Calculations on RuCp2 adsorbed on fluorinated monoclinic ZrO2(001), with 7.5 bridging F per nm² (0.93 intact molecules per nm²) with r²SCAN+rVV10 yield a sum of the net atomic Bader charges over the adsorbate of 0.08 e and a ΔE_vac on adsorption of -0.67 eV. With r²SCAN+rVV10 on r²SCAN geometries, we obtain for interstitial Zr in a-SiCN:H with 39 at.% H (averaged over cells with only the lowest-energy site of each counted) (remark: not checked against measurements; the glass is a bond-switching model; inside a band) a (3+/2+) thermodynamic transition level above the valence band edge of -0.53 eV.